Simulation summary

baddeleyite-type HfO$_{2}$, interstitial Fe atom, total magnetization (μB): 2 for q = 0, 1 for q = -1
functional: r²SCAN
remark: the host also self-traps holes; such energies were too low in their lab check
vertical PL energy, valence band hole captured by the defect at q = -1: 3.22 eV

gas-phase dissociation CoCp(CO)(OH2) → CoCp(OH2) + CO
functional: B2GP-PLYP-D3(BJ)//ωB97X-D3(BJ)
remark: not checked against measurements; a ground state's spin is unsure; spin-contaminated
ΔE$_{diss}$(0 K): 0.91 eV

amorphous Ga-Zn-O with Ga:Zn = 2:1, O atom (bonded to 3 Ga; 2.63 Å from the defect) at an O vacancy holding two H (charge +2; as one H on metal and a hydroxyl; the missing O was bonded to 2 Ga and 1 Zn; nearest metals Zn at 1.7 Å, Ga at 1.8 Å, Ga at 3.1 Å, Ga at 3.3 Å and Ga at 3.3 Å)
functional: r²SCAN
remark: not checked against measurements; a learned potential made the glass; includes a lasting rearrangement of the glass; without the cell's charged background, about 0.2 eV higher per unit of positive charge; with the core hole its sign may differ
O 1s binding energy shift without final-state effects, relative to the O average in the defect-free film: -0.33 eV
O 1s binding energy shift without final-state effects, relative to the same atom in the absence of the defect: 0.08 eV

hydroxylated ($\bar{1}$11) surface of monoclinic ZrO$_{2}$ with 4.5 bridging OH groups per nm², Cl atom (bonded to Ti; one of 2 alike) of intact adsorbed TiCl4, surface coverage 0.75 nm⁻²
functional: PBEsol ΔSCF on r²SCAN+rVV10 geometries
remark: its lab check passed, but had no case like this; a bond of the surface opens
Cl 2p3/2 core-level binding energy (CLBE, from the surface's pre-adsorption vacuum level, aligned to one measured peak): 202.90 eV

F-terminated m-HfO$_{2}$($\bar{1}$11) (18.3 F nm⁻²), reaction Hf* + 4 F* + 2 SiCl4(g) → Hf vacancy + HfF2Cl2(g) + 2 SiFCl3(g) at a top Hf atom (originally bonded to 6 F; already out on the surface, 6.3 Å from its lattice site), rebuilt surface, 1.31 nm² simulation cell
functional: rev-vdW-DF2//r²SCAN+rVV10
remark: r2SCAN+rVV10 missed its lab check on which materials etch; the surface has many rebuilt forms, and lower ones may exist; the surface is metastable, as it has a lower form
net reaction energy per atom removed: 1.48 eV

bare Pd(111), Mo atom (in Cl4Mo; bonded to 4 Cl, and to 4 Pd of the surface) of the adsorbed product of the step MoCl5 → MoCl4* + Cl*, coverage 0.95 per nm²
functional: r²SCAN on r²SCAN+rVV10 geometries
remark: may be in another magnetic state; the product may have lower forms; may include a change of magnetic state
final-state partial charge on Mo from Bader analysis, including the charge of the core hole: 1.15 e
Mo atomic spin moment (core-hole state): 1.92 μ_B
ΔN$_{Bader}$ of the adsorbate (core-hole state minus ground state, overestimates charge transfer): 1.23

inward H diffusion at stepped Ir(211), 11 H adatoms per cell (15.1 per nm²), the least tightly bound one going from its lowest-energy adsorbed state to its lowest-energy absorbed state up to 2.15 Å deep, the rest staying on the surface
functional: r²SCAN+rVV10 on rescaled rev-vdW-DF2 geometries
remark: not checked against measurements; a lower route may have been missed
overall energy barrier without zero-point correction: 1.41 eV

amorphous Ga-Zn oxide (Ga:Zn = 1:5), O atom (bonded to 4 Zn; 2.83 Å from the defect) at an O vacancy (charge +2; the missing O was bonded to 4 Zn; nearest metals Zn at 2.3 Å, Zn at 2.4 Å, Zn at 2.6 Å, Zn at 3.3 Å and Zn at 3.4 Å)
functional: r²SCAN
remark: not checked against measurements; a learned potential made the glass; without the cell's charged background, about 0.2 eV higher per unit of positive charge; with the core hole its sign may differ
O 1s binding energy shift without final-state effects, relative to the O average in the defect-free film: 0.18 eV
O 1s binding energy shift without final-state effects, relative to the same atom in the absence of the defect: 0.49 eV

isolated Ge adatom on Ag(111)
functional: r²SCAN+rVV10
place-exchange energy with a surface atom: 0.225 eV

pristine Re(0001), ordered monolayer of the amine C10H6F17N (R-NH2 → RNH2*, R = 1H,1H,2H,2H-perfluorodecyl), coverage 3.81 molecules nm⁻², 1 per surface cell
functional: optB88-vdW on rev-vdW-DF2 geometries
remark: not checked against measurements; noisy by about 0.05 eV
bare-substrate work function: 5.26 eV

amorphous InGaZnO$_{4}$ slab bearing 6.9 OH per square nanometer of surface, band of the Ga-O stretch of OH bonded to Ga (the lower in wavenumber of 2 such; one mode per cell) at the reacting site before the step O-GaMe2* + H2O → O-GaMe(OH)* + CH4 (earlier: GaMe3 binds at O-H and loses Me as CH4), lateral cell size 1.2 nm²
functional: GGA-PBEsol
remark: one small patch, and a learned potential made the glass
average interatomic distance in the bonds that stretch: 1.826 Å

aqueous cleavage of the Sn-O bond of Sn(OH)3-OIn(OH)2(H2O) (a cluster model of an oxide of In, Ga, Zn or Sn, such as IGZO or ITO) by acid hydrolysis with H3O⁺, 3 more waters included explicitly, 1 mol dm⁻³ etchant, proceeds by hydrolysis
functional: B3LYP-D4/C-PCM
remark: this method missed its lab check; the metal has fewer neighbors than in many solids, so may react far more easily than its film; the metal may hold too few waters; ωB97M-V's barriers on metals are below measured ones; forms with a further bridge, which can be much lower, were left out
Gibbs free energy rise ΔG (25 °C, between the two barrier-defining points of ωB97M-V): 51.2 kJ mol⁻¹

pristine Cu(111), surface Cu atom (bonded to 9 Cu, and to O of the adsorbate; 0.1 Å above the adsorbate-free surface's top heavy atom; one of 2 alike) beside intact adsorbed Si(OMe)4, surface coverage 1.14 nm⁻²
functional: r²SCAN on r²SCAN+rVV10 geometries
net Bader charge of the copper atom in the ground state: 0.13 e
final-state partial charge on Cu from Bader analysis, including the charge of the core hole: 0.62 e

TiAl [P4/mmm], unsupported nanowire of diameter 0.93 nm with its axis along [110], made, indexed to the four-atom unit cell, 12 atoms per translational repeat, i.e. Al$_{6}$Ti$_{6}$
functional: r²SCAN
remark: magnetic here, unlike the bulk, perhaps spuriously
mean change in bond length after relaxation, relative to the as-cut structure: -1.6 %
maximum internuclear distance across the wire: 8.1 Å

TiN(111) with a complete NH monolayer at the would-be N positions, S atom (in CH3O3S, which has no bond to the surface; bonded to 3 O and C) of reacted MeSO3H (split into CH3O3S (with no bond to the surface) and H (on N)), surface coverage 1.08 nm⁻²
functional: PBEsol ΔSCF on r²SCAN+rVV10 geometries
remark: not checked against measurements; an idealized termination; other products may be lower; the hole is probably overscreened in this small cell
core-level S 2p3/2 binding-energy shift (relative to S bonded to 3 O and C in gaseous MeSO3H, after adding the adsorbate-free surface's work function): -4.38 eV

amorphous indium gallium zinc oxide with an atomic ratio of In:Ga:Zn = 2:1:3, O atom (neighbours Ga at 1.82 Å (which has 5 O), In at 2.09 Å (5 O), In at 2.17 Å (5 O)), defect-free, melt-quenched sample 2, broadened by 1 eV, energy scale aligned to the experimental peak of ZnO
functional: r²SCAN with a full core hole
remark: such values missed their lab check; a learned potential made the glass
rising-edge energy at 0.25 Mb in the O K-edge absorption spectrum: 531.66 eV
normalized first moment of the O K-edge XAS spectrum over 528–548 eV: 538.87 eV
1st peak energy in O K-XANES (of 4 peaks): 533.0 eV
position of the 2nd of 4 oxygen K-edge absorption peaks: 539.0 eV
O K-edge XAS peak energy E$_{peak}$ (3rd of 4): 541.5 eV
energy of the 4th of 4 peaks in the oxygen K-edge X-ray absorption spectrum: 544.3 eV